Computed values

1. NiSc7Br12 (R-3): r²SCAN average volume per atom 27 Å^3/atom
2. CuRuO4 (Cmmm, no. 65): r²SCAN average volume per atom 10 Å^3/atom
3. K2Sb3Te6 (C2/m): r²SCAN+rVV10 average volume per atom 37 Å^3/atom
4. NiRh2 (Immm, no. 71): r²SCAN average volume per atom 13 Å^3/atom
5. Ti3Ru4Si (R-3m): r²SCAN average volume per atom 14 Å^3/atom
6. LuInO3 (Ibca, no. 73): HSE average volume per atom 14 Å^3/atom
7. Sc3InN2 (P63/mmc): r²SCAN average volume per atom 15 Å^3/atom
8. Mn2CoGe3 (Cmmm): r²SCAN average volume per atom 15 Å^3/atom